r2SCAN meta-GGA gives SrCa2Zn (#62) an average Bader volume of Sr of 28.7 Å3, an average Bader volume of Ca of 27.7 Å3 and an average Bader volume of Zn of 65.0 Å3.
r2SCAN+rVV10 shifted to the HSE06 gap predicts that α-V2O5 (#59) has a n (E ∥ a, λ = 589 nm) of 2.32, a RI at 589 nm (along b) of 2.42 and a nc(589 nm) of 2.38. As measured, V2O5 (Pmmn) has a refractive index of 2.42.
r2SCAN meta-GGA gives Th2S5 (#60) an electron effective mass m* of 0.63 m_e.
r2SCAN meta-GGA gives CaLaPt2As2 (#164) a number of 5d electrons per lanthanum atom in filled states of 2.0, an EF-referenced center of mass of the occupied La 5d partial DOS of -2.89 eV, a number of 4f electrons per lanthanum atom in filled states of 0.2, an EF-referenced center of mass of the occupied La 4f partial DOS of -1.82 eV, a number of 5d electrons per platinum atom in filled states of 9.1 and an EF-referenced center of mass of the occupied Pt 5d partial DOS of -3.19 eV.
r2SCAN meta-GGA gives Pd3Cu2Au8 (#10) a ħω_p (intraband, unscreened) of 5.30 eV, a minimum unscreened plasma energy over polarizations of 4.98 eV, a −ε′/ε″ (633 nm) of 0.56, a solar energy absorption of an opaque layer of 32 %, a daylight transmittance of a 10 nm film of 31 % and a width of the energy range where the principal components of Re ε differ in sign of 0.00 eV.
r2SCAN meta-GGA gives NiGa2 (#139) (remark: metallic, and in good metals electrons carry most of the heat) an electronic thermal conductivity from the Wiedemann–Franz law at 300 K of 76 W/mK, a ratio of bulk modulus to shear modulus of 1.95, a longitudinal sound velocity vL of 5.30 km/s, a shear wave velocity of 2.92 km/s, a vm of 3.26 km/s, a ΘD of 395 K and a κ_min of 1.0 W/mK.
r2SCAN+rVV10 gives Ba3Bi2Se6 (#12) a mean Bader charge on barium atoms of 1.44 e, a mean Bader charge on bismuth atoms of 1.15 e and a mean Bader charge on selenium atoms of -1.10 e.
r2SCAN+U+rVV10 gives CsYCrCl6 (#5) an occupied Cl 3p band centre relative to the VBM of -3.53 eV.
r2SCAN+rVV10 predicts that Hg2SnGeAs4 (I-4) has an average Bader volume of Hg of 27.8 Å3, an average Bader volume of Sn of 25.2 Å3, an average Bader volume of Ge of 19.8 Å3 and an average Bader volume of As of 27.9 Å3.
r2SCAN+rVV10 predicts that Tl3CeY2Se6 (#12) has a Js of 0.033 T.
r2SCAN+rVV10 predicts that C12H8INO2 (Fdd2) has a magnitude of the N quadrupole coupling constant of 1.21 MHz, a N NQR frequency ν_NQR (highest line) of 0.964 MHz, an iodine electric field gradient (Vzz) of 110 ×10²¹ V/m², a quadrupole asymmetry parameter for iodine of 0.09, a magnitude of the I quadrupole coupling constant of 1836 MHz and an I NQR frequency ν_NQR (highest line) of 550 MHz.
r2SCAN+rVV10 gives NaLiScCl5 (C2/c) a ΔE_hull of 38 meV per atom, a cohesive energy of the solid of 3.98 eV atom⁻¹ and a crystallographic density Dx of 2.19 g/cc.
r2SCAN meta-GGA gives the 193Ir Mössbauer spectrum of CaIrP (#198) an iridium isomer shift referenced to metallic iridium of 1.13 mm/s.
r2SCAN+rVV10 gives Cs2CaGeI6 (#123) a volume per atom of 43.3 Å3/atom.
r2SCAN+U gives KSrFeAmO6 (#216) a net magnetization of 0.80 μB/atom.
r2SCAN+rVV10 gives ordered In0.5Ga2.5As2 (#160) a number of 5s electrons per indium atom in filled states of 1.1, an EF-referenced center of mass of the occupied In 5s partial DOS of -5.23 eV, a number of 5p electrons per indium atom in filled states of 1.8, an EF-referenced center of mass of the occupied In 5p partial DOS of -2.84 eV, a number of 4s electrons per gallium atom in filled states of 1.1 and an EF-referenced center of mass of the occupied Ga 4s partial DOS of -6.87 eV.